Computed values

r2SCAN meta-GGA gives ScRhGa2 [Cmcm, #63] an interband ε2 (3 eV) of 13 and an interband ε2 (5 eV) of 9.1.